DFT results

## Cu4Re3O13 (P-42m)
r²SCAN results
net moment: 0.05 μB/atom

## Be(BF₄)₂ (C2)
r²SCAN results
net moment: 0.00 μB/atom

## VFe₂Be (Fm-3m)
r²SCAN results
shear modulus: 117 GPa
Young's modulus: 298 GPa

## ordered Hf₀.₅Zr₁.₅Ni (Fmm2)
r²SCAN results
energy of formation: -0.31 eV/atom

## ordered AuBr₀.₇₅Cl₀.₂₅ (Cmm2)
HSE06 results
computed band gap: 2.60 eV

## PbSO₄ (Ama2)
r2SCAN+rVV10 results
energy of formation: -1.59 eV/atom
experiment: PbSO4 (orthorhombic, Pnma): formation enthalpy -920 kJ/mol

## CaAgPb (P-6m2)
r²SCAN results
volume: 25.7 Å³/atom

## BaGeO₂ (Cc)
r²SCAN results
net moment: 0.00 μB/atom